Simulation summary

1. MoScN₃ (P4mm, No. 99): PET-OMat-S (machine-learned potential) formation energy -0.79 eV/atom